First-principles data

Within r2SCAN, VTiTaC3 in I4mm (+1.6% biaxial strain in the (001) plane, other dimensions held) is found to have a calculated band gap of 0.0 eV.
MnCoB2 in Pmn21 (+1.6% uniaxial strain along [100]) was studied in MS2, where its calculated band gap equals 0.0 eV.